{"formula": "Y2ZnIn(110)", "sg": "P4/mmm", "case": "5.1 Å film", "xc": "DFT (PBEsol)", "remark": "doubtful", "electronic density of states near the Fermi level (within about 0.2 eV) [states/eV per atom]": 1.225}
{"formula": "NpAs", "sg": "Fm-3m", "case": "(001) surface, 5.7 Å film", "xc": "DFT-LDA", "E_vac − EF [eV]": 4.35}
{"formula": "MgI2", "sg": "P3m1", "case": "sheet, 1 layer", "xc": "rVV10", "mh* (harmonic average over directions) [m0]": 0.594}
{"formula": "tetragonal WO3", "sg": "P4/nmm", "case": "Li substitutional on W (Li_W), 1 in 8", "xc": "r2SCAN meta-GGA", "M_tot per cell [μ_B]": 1}
{"formula": "Ca8PtIn2", "sg": "C2/m", "case": "(001) surface, 20.2 Å film", "xc": "r2SCAN meta-GGA", "γ_surf [J/m^2]": 0.75}
{"formula": "CoCu4Al5", "sg": "C2/m", "xc": "DFT (PBEsol)", "bulk modulus B [GPa]": 134}
{"formula": "CoPtZn2(110)", "sg": "Fm-3m", "case": "4.2 Å film", "xc": "HSE06 hybrid DFT", "remark": "doubtful: it includes the strain energy of another functional's geometry", "γ_surf [J/m^2]": 0.52}
{"formula": "Ba2PtPdGa6", "sg": "R-3m", "case": "(11-20) surface, 9.8 Å film", "xc": "r2SCAN meta-GGA", "average nearest-neighbor distance [angstrom]": 2.667, "height difference between the highest and lowest nuclei in the film [angstrom]": 9.070, "minimum atomic pair distance r_min [angstrom]": 2.403}
{"formula": "BaSrO2(11-20)", "sg": "P-6m2", "case": "3.6 Å film", "xc": "r2SCAN meta-GGA", "average nearest-neighbor distance [angstrom]": 2.420, "height difference between the highest and lowest nuclei in the film [angstrom]": 2.151, "minimum atomic pair distance r_min [angstrom]": 2.391}
{"formula": "Ti5V3C2N2", "sg": "Cm", "xc": "r2SCAN+rVV10", "formation energy per atom [eV per atom]": -1.04}
{"formula": "AuAsTe(100)", "sg": "P-1", "case": "11.8 Å film", "xc": "MS-PBEl", "electronic density of states near the Fermi level (within about 0.2 eV) [states/eV per atom]": 0.359}
{"formula": "Hf5TiCo4Li6", "sg": "Amm2", "xc": "r2SCAN meta-GGA", "formation energy per atom [eV per atom]": 0.02}